Calculated properties

| crystal | case | theory | remark | site fraction with stable q = +1 [%] |
|---|---|---|---|---|
| single hydrogen atom at an oxygen vacancy site in amorphous In-Sn-Zn oxide, cation ratio In:Sn:Zn = 3:1:2 | no. of sampled sites that can trap electrons: 12, Fermi level position: CBM | HSE06 | a learned potential made the glass; not checked against measurements | 100 |
| interstitial H in amorphous In-Mg oxide (In:Mg = 5:1) | 18 sampled sites that can trap electrons, Fermi level at the conduction band minimum | r²SCAN | a learned potential made the glass; not checked against measurements | 100 |